Formula	System	Functional	Remark	Result
SiH3(NiPr2) adsorbed on Ge(100)-(2×1), with one Cl on each dimer atom	coverage 0.78 per nm², intact	r²SCAN+rVV10	at best metastable, as a reacted form is lower in r2SCAN+rVV10	min. nonbonded d(Si···Cl), Si in adsorbate, Cl in surface 3.49 Å; largest change in Si-H bond length on adsorption -0.013 Å; largest change in Si-N bond length on adsorption 0.011 Å
SiF4 adsorption on Si(100)-2×1 with a single Cl on each atom of every dimer	coverage 0.85 per nm², intact	r²SCAN+rVV10	-	min. nonbonded d(Si···Cl), Si in adsorbate, Cl in surface 3.58 Å; largest change in Si-F bond length on adsorption 0.002 Å